crystal & symmetry & theory & calculated E$_{gap}$ [eV] \\
\hline
Ge$_{3}$Si$_{3}$C$_{2}$ & R3m, no. 160 & HSE03 & 0.00 \\